compound & system & method & remark & most stable charge state over the full Ge bandgap [e] \\
\hline
interstitial H near the interface of GeO2 on Ge(111) & 2.2 Å into the amorphous GeO2 from interface 1, bonded to 1 O at charge +1, bonded to 1 O at charge -1 & r2SCAN meta-GGA & one site in one model; shallow levels aren't counted & 1 \\